Calculated properties

MACE-MPA-0+D3(BJ) (machine-learned potential) predicts that BaSr2Ga4O9 (space group R32) has a formation energy per atom of -2.39 eV atom⁻¹.

r²SCAN gives GaIn2B2As5 (space group Cm) a formation energy per atom of -0.05 eV atom⁻¹.

r²SCAN predicts that Bi3SbS4O4 (space group Amm2) has a formation energy per atom of -0.84 eV atom⁻¹.

r2SCAN+rVV10 predicts that cuprite (copper(I) oxide) has a formation energy per atom of -0.49 eV atom⁻¹. In the lab, Cu2O (Pn-3m) shows a formation enthalpy of -169 kJ/mol (298 K).

optB88-vdW gives TiZrPbSe6 (space group R3) (remark: doubtful: it includes the strain energy of another functional's geometry) a formation energy per atom of -0.89 eV atom⁻¹.

r²SCAN predicts that La4Y4Bi3Sb (space group I4mm) has a formation energy per atom of -0.91 eV atom⁻¹.

PBEsol predicts that Mn3Sn (space group P4mm) has a formation energy per atom of 0.15 eV atom⁻¹.

mBEEF predicts that Zr2WSi2 (space group P4/mbm) has a formation energy per atom of -0.71 eV atom⁻¹.

r²SCAN gives ordered Zr1.5Ti0.5ZnN (space group Pm) a formation energy per atom of -1.09 eV atom⁻¹.

optB86b-vdW predicts that LaTiPt2Ga (space group I-4m2) has a formation energy per atom of -0.96 eV atom⁻¹.

optB88-vdW predicts that CuAlSeS (space group Pm) has a formation energy per atom of -0.73 eV atom⁻¹.

BEEF-vdW predicts that TaRuPtNi (space group Pmmm) has a formation energy per atom of -0.45 eV atom⁻¹.